T′-La2CuO4 (I4/mmm) / HSE / theoretical energy gap: 0.00 eV